Task: estimate the DD-PBE0 on HSE06 geometries result for a nearest-neighbor C_{N}–C_{N} pair in h-BN (space group P6_3/mmc, #194) (at the measured lattice, charge +1, spin 1/2, about C2v symmetry, nucleus: N with 3 B at 1.44 Å, 2.59 Å from the atom with the most spin).
Answer: isotropic ¹⁴N hyperfine coupling a 3.99 MHz, axial ¹⁴N hyperfine coupling b (A∥ = a + 2b) 5.32 MHz, quadrupole coupling eQVzz/h of ¹⁴N 0.89 MHz and net spin on the atom (in its Voronoi cell) 0.099 electrons

Q: What does HSE06 ΔSCF on r²SCAN+rVV10 geometries give for an I atom (bonded to Hf; one of 3 alike) of intact adsorbed HfI4 on fluorinated monoclinic HfO2(-111), with 18.3 F per nm² (coverage 0.76 per nm²) (remark: not checked against measurements; the surface is metastable, as it has a lower form; at best metastable, as a reacted form is lower; a bond of the surface opens)?
A: The core-level I 3d5/2 binding-energy shift (relative to I bonded to Hf in gaseous HfI4) is -1.14 eV.

Q: What does HSE06 on r²SCAN geometries give for an H on metal at an O vacancy holding one H (charge +1) in a-InGaZnO (In:Ga:Zn = 3:2:1) (remark: such values missed their lab check, which had only other elements; a learned potential made the glass; some sites include a lasting rearrangement of the glass)?
A: The size of the quadrupole coupling C_Q of ²H (mean over the 6 sites where it's bonded to 1 In and 1 Ga) is 0.064 MHz.

Q: What does LC-ωPBE-D3(BJ)/SMD//B3LYP-D4 give for the aqueous cleavage of the Si-O bond of Si(CF3)(OH)2-OSiH3 (a cluster model of a low-k film or a silane's monolayer) by acid hydrolysis with H3O⁺ (3 further explicit waters, etchant at 1 mol/L, associative path) (remark: this method missed its lab check; the change with temperature is unreliable; probably too high, as the hydronium must stay beside the bond)?
A: The log10 of the Eyring rate per bond in s⁻¹ (80 °C, 1 mol/L of etchant) is -1.7 and the log10 of the Eyring rate per bond in s⁻¹ (160 °C, 1 mol/L of etchant) is -0.9.

Task: estimate the r²SCAN ΔSCF on r²SCAN+rVV10 geometries result for an O atom (bonded to Mo, and to In of the surface; one of 2 alike) of intact adsorbed MoO2Cl2 on pristine InP(110) (surface coverage 0.68 nm⁻²) (remark: not checked against measurements; less sure, as electrons probably drifted into a level that the hole pulls down).
Answer: core-level O 1s binding-energy shift (relative to O bonded to Mo in gaseous MoO2Cl2) -2.61 eV and final-state (screening) part of the O 1s shift (relative to O bonded to Mo in gaseous MoO2Cl2) -2.40 eV

Q: What does HISS give for nitrogen vacancy near the interface of (0001)-oriented GaN with Al2SiO5 (6.2 Å into the GaN from interface 2, the N face, (000-1), of GaN against Al2SiO5, total charge +1, reaction: the N vacancy + H2 → 2 H on its cations) (remark: one path at one site in one model; the H2 is bound to the site; the start is hardly a minimum; not checked against measurements)?
A: The forward barrier is 0.01 eV and the reaction energy (final less initial state) is -2.10 eV.

Q: What does TASK on r²SCAN geometries give for α-Ga2O3 (R-3c) with Ti on 1.56% of the Ga sites (6.5×10²⁰ cm⁻³) (periodic array of neutral dopants, at the undoped r2SCAN lattice, site symmetry 1, no spin-orbit coupling) (remark: not checked against measurements; another form is close in energy, and other methods may prefer it)?
A: The calculated mean energy of the majority-spin impurity band in the gap (above the valence band edge) is 4.21 eV, the calculated bottom of the majority-spin impurity band in the gap (above the valence band edge) is 4.21 eV, the calculated top of the majority-spin impurity band in the gap (above the valence band edge) is 4.21 eV, the filling of the majority-spin impurity band in the gap is 100 %, the share on Ti of the majority-spin impurity band in the gap is 88 % and the share on Ti's neighbors of the majority-spin impurity band in the gap is 6 %.

Task: estimate the r²SCAN molecular dynamics result for the recoil ejection of O from the surface of O/Al(110) at a coverage of 13.3 atoms/nm² (single trajectory, topmost O bonded to 2 Al atoms of the slab and given 10.72 eV of kinetic energy along the outward normal, 0.90 nm² supercell, T = 0 K).
Answer: kinetic energy of the O along the normal (at 4.86 fs) 9.05 eV, kinetic energy of the O along the normal (at 10.49 fs) 5.68 eV, kinetic energy of the O along the normal (at 16.59 fs) 3.04 eV, kinetic energy of the O along the normal (at 26.66 fs) 1.75 eV, kinetic energy of the O along the normal (at 39.33 fs) 1.11 eV and kinetic energy of the O along the normal (at 54.89 fs) 0.78 eV

Q: What does r²SCAN+rVV10 give for the etch step (*O)SiF3 + CHF3(g) → *OCHF2 + SiF4(g) (CHF3 breaking the last Si-O back bond; once the site has reacted with 2 HF) on amorphous SiO2 with 4.1 OH per nm² (at the Si that starts bonded to F at 1.56, F at 1.57, F at 1.57 and O at 1.60 Å, whose 1.60 Å bond breaks, 1.45 nm² cell) (remark: one patch of a glass that a learned potential made; one site of one small amorphous model; the saddle may be that of another motion; the surface is metastable, as it has a lower form; charges from the smooth valence density)?
A: The Bader charge of the reacting Si atom at the transition state is 3.30 e, the Bader charge of the reacting O atom at the transition state is -1.57 e, the Bader charge of the reacting C atom at the transition state is 1.69 e and the Bader charge of the reacting F atom at the transition state is -0.84 e.

Q: What does r²SCAN with a full core hole give for an O atom (neighbours Ga at 1.85 Å (which has 4 O), Zn at 1.92 Å (4 O), In at 2.06 Å (4 O); 3.03 Å from the defect) at an O vacancy (charge 0; the missing O was bonded to 1 In, 1 Ga and 1 Zn; nearest metals Ga at 1.7 Å, Zn at 1.7 Å, In at 2.9 Å, Ga at 3.1 Å and Ga at 3.2 Å) in amorphous In-Ga-Zn oxide (In:Ga:Zn = 1:2:1) (remark: such values missed their lab check; a learned potential made the glass; includes a lasting rearrangement of the glass)?
A: The shift of the onset of the O K-edge absorption (relative to the same atom without the defect) is -0.29 eV and the shift of the centroid of the O K-edge absorption (relative to the same atom without the defect) is -0.02 eV.

Task: estimate the HSE06 result for Sc_{Y} in bixbyite Y2O3 (charge +1, spin 1/2, on the Y site with 6 O at a mean 2.28 Å, about C1 symmetry, nucleus: O with 4 Y at 2.23 to 2.35 Å, 2.98 Å from the atom with the most spin).
Answer: principal ¹⁷O hyperfine value (smallest in size) 1.83 MHz, principal ¹⁷O hyperfine value (middle in size) 1.89 MHz, principal ¹⁷O hyperfine value (largest in size) -12.6 MHz and core-polarization part of the isotropic ¹⁷O hyperfine coupling 3.99 MHz

Task: estimate the r²SCAN+rVV10 result for the band of the antisymmetric N-H stretch of weakly hydrogen-bonded NH2 bonded to Si (2 modes per cell) at the reacting site after the step Ru(dmbd)(CO)3 → Ru(dmbd)(CO)2* + CO (dmbd = 2,3-dimethylbutadiene) on β-Si3N4(0001) with surface densities of 6.0 nm⁻² for NH2 and 6.0 nm⁻² for NH (cell covering 1.5 square nanometres) (remark: such values missed their lab check in r2SCAN+rVV10; the product may have lower forms).
Answer: harmonic wavenumber (intensity-weighted mean) 3626 cm-1 and harmonic wavenumber with D in place of H 2674 cm-1